Simulation summary

[r2SCAN meta-GGA] Au1 Ba3 Sn3 (space group C2/m, No. 12), 197Au Mössbauer spectroscopy: gold quadrupole splitting Δ = 4.10 mm/s, Vzz at the Au nucleus = 38.5 ×10²¹ V/m², EFG asymmetry parameter η at the Au site = 0.13
[r²SCAN shifted to the HSE06 gap] F5 Pb1 Pd1 (space group C2/c, No. 15): constringence = 5.6
[r²SCAN + spin-orbit coupling] Hf1 S2 (space group P6_3/mmc, No. 194) (remark: The undoped crystal's own electrons and holes change the coefficient by 10 μV/K or more up to 10¹⁸ per cm³ at 900 K, and the second set's often at heavier doping and lower temperature too. Those values hang on the gap, and on giving electrons and holes the same relaxation time. r2SCAN usually makes a gap too narrow. HSE06 gives these bands a gap of 1.82 eV): thermopower S (undoped, T = 600 K) = -153 μV/K
[r²SCAN with HSE06 band edges] stannite CuZn2InS4 (space group I-42m, No. 121), manganese atom occupying a zinc lattice site, growth conditions giving the lowest defect formation energy: formation energy in the +1 charge state with the Fermi level at the valence band maximum = 0.34 eV, formation energy in the 0 charge state with the Fermi level at the valence band maximum = 0.06 eV
[r²SCAN+rVV10 shifted to the HSE06 gap] Rb3 Te4 Tl1 (space group Immm, No. 71): direct absorption onset at α = 10 μm⁻¹ = 2.07 eV, direct-transition absorption coefficient α(589 nm) = 15 per μm
[r²SCAN+rVV10] Cu1 Sr2 (space group Pnma, No. 62): orbital-resolved DOS at EF for Sr 4d (eV⁻¹ per Sr atom) = 0.58, orbital-resolved DOS at EF for Cu 3d (eV⁻¹ per Cu atom) = 0.038
[HSE06 + spin-orbit coupling] K5 Te3 (space group I4/m, No. 87), p-type conduction (remark: The holes are so heavy that they may hop rather than move in bands, which the calculation assumes): maximum PF/τ at 900 K = 7.0 ×10¹⁰ W/(m K² s)
[r2SCAN meta-GGA] B2O3-II: B rms displacement from equilibrium along a, ⟨u_a²⟩^(1/2), at 298 K = 0.055 Å, rms displacement of B along the b axis at 298 K = 0.057 Å, root-mean-square displacement of boron along the c axis at 298 K = 0.054 Å, O rms displacement from equilibrium along a, ⟨u_a²⟩^(1/2), at 298 K = 0.058 Å, rms displacement of O along the b axis at 298 K = 0.059 Å, root-mean-square displacement of oxygen along the c axis at 298 K = 0.058 Å
[PBE0] rhombohedral LaAlO3 (space group R-3c, No. 167), magnesium atom occupying an aluminum lattice site adjacent to a magnesium atom occupying an aluminum lattice site (remark: the host may rearrange around Mg_Al–Mg_Al(+1); the host may rearrange around Mg_Al–Mg_Al(0); a level of Mg_Al–Mg_Al may be missing): (1+/0) thermodynamic transition level above the valence band edge = 0.65 eV
[HSE06 + spin-orbit coupling] Hf2Ru3Sb2 (space group R3m): Seebeck coefficient along a at zero doping and T = 600 K = 718 μV/K, Seebeck coefficient along a at zero doping and T = 900 K = 519 μV/K, intrinsic Seebeck coefficient along the c axis at 600 K = 651 μV/K, intrinsic Seebeck coefficient along the c axis at 900 K = 450 μV/K
[r²SCAN + spin-orbit coupling] Ni2 Rh1 (space group Immm, No. 71): anisotropy constant K = 0.88 MJ/m³
[r²SCAN + spin-orbit coupling] In4 Ti2 Zr1 (space group I4/mmm, No. 139): anisotropy constant K = 0.16 MJ/m³, E_MCA = 0.074 meV per magnetic atom
[r²SCAN + spin-orbit coupling] C14 ZrV2: anisotropy constant K = 0.10 MJ/m³, E_MCA = 0.017 meV per magnetic atom, magnetocrystalline anisotropy field μ₀H_A = 1.2 T, κ (magnetic hardness) = 1.59, BH_max limit = 10 kJ/m³
[r²SCAN + spin-orbit coupling] Cr1 Mn1 O6 Ti1 (space group P4_2nm, No. 102): orbital moment μL of Mn for spins parallel to the c axis = -0.014 μB, Mn orbital moment for magnetization along the a axis = -0.014 μB, Cr orbital moment for magnetization along the a axis = -0.027 μB
[r2SCAN meta-GGA] F4 Ir1 (space group Fdd2, No. 43): Vzz at the Ir nucleus = -29.1 ×10²¹ V/m², EFG asymmetry parameter η at the Ir site = 0.34, size of the Ir NMR quadrupolar coupling CQ = 574 MHz, highest zero-field quadrupole resonance frequency of the Ir nuclei = 293 MHz
[r2SCAN meta-GGA] Cu3 Ga2 O18 Se6 (space group P2_1/c, No. 14), neutral gallium vacancy defect, under gallium-rich conditions: energy of formation with atoms fixed at their unrelaxed positions = 10.66 eV
[r²SCAN + spin-orbit coupling] Fe1 Ge1 Sc1 (space group P-62m, No. 189): anisotropy constant K = 0.074 MJ/m³, E_MCA = 0.023 meV per magnetic atom
[r²SCAN with HSE06 band edges] LaNb7O12 (space group P21/c), Cl on O's site, site 2a at 0 0 0, in the growth that favours it most (remark: further charges may be stable): formation energy in the +1 charge state with the Fermi level at the valence band maximum = 0.58 eV
[r2SCAN meta-GGA] Cu1 Ir1 La1 Zn1 (space group R3m, No. 160): Vzz at the Ir nucleus = 25.8 ×10²¹ V/m², EFG asymmetry parameter η at the Ir site = 0.00
[r²SCAN+rVV10 with HSE06 band edges] Bi1 I3 (space group P-31m, No. 162), gadolinium atom occupying a bismuth lattice site, host decomposition products as atomic reservoirs: defect formation energy E^f for a mid-gap Fermi level = 0.04 eV
[r²SCAN with HSE06's shift] amorphous gallium-selenium (21 at.% Ga and 79 at.% Se): theoretical Tauc gap energy ET = 1.389 eV
[r²SCAN+rVV10] Ag1 Au2 Ga1 Te4 (space group I-42m, No. 121): Vzz at the Au nucleus = -2.01 ×10²¹ V/m², EFG asymmetry parameter η at the Au site = 0.00, size of the Au NMR quadrupolar coupling CQ = 26.5 MHz, highest zero-field quadrupole resonance frequency of the Au nuclei = 13.3 MHz
[r2SCAN meta-GGA] Ho1 N5 Sm4 (space group I4, No. 79): formation energy relative to the convex hull = 12 meV/atom
[r²SCAN+rVV10] Ba2 Ge1 Rh1 (space group R3m, No. 160): Vzz at the Rh nucleus = 9.89 ×10²¹ V/m², EFG asymmetry parameter η at the Rh site = 0.11, Vzz at the Ge nucleus = 7.49 ×10²¹ V/m², EFG asymmetry parameter η at the Ge site = 0.06, size of the Ge NMR quadrupolar coupling CQ = 35.5 MHz, highest zero-field quadrupole resonance frequency of the Ge nuclei = 5.91 MHz